Calculated properties

Calculations on the fluorine-yttrium pair (F<sub>O</sub>–Y<sub>Ge</sub>) in hexagonal GeO<sub>2</sub> (charge +1, spin 1/2, about C1 symmetry, nucleus: Ge with 4 O at 1.73 to 1.80 Å, 1.8 Å from the atom with the most spin) with hybrid DFT (HSE06) (remark: the isotropic part lacks core polarization) yield a ⁷³Ge Fermi contact hyperfine interaction of 21.7 MHz and a ⁷³Ge dipolar hyperfine constant T (A∥ = a<sub>iso</sub> + 2T) of 0.46 MHz.
Calculations on the carbon-nitrogen pair (C<sub>Ge</sub>–N<sub>Ge</sub>) in diamond-cubic Ge (at the measured lattice, charge -2, spin 1/2, about C1 symmetry, nucleus: Ge with 4 Ge at 2.45 to 2.48 Å, 4.32 Å from the atom with the most spin) with PBEsol on HSE06 geometries (remark: probably depends on the cell's size; the isotropic part lacks core polarization) yield a ⁷³Ge Fermi contact hyperfine interaction of -5.58 MHz and a ⁷³Ge dipolar hyperfine constant T (A∥ = a<sub>iso</sub> + 2T) of -1.77 MHz.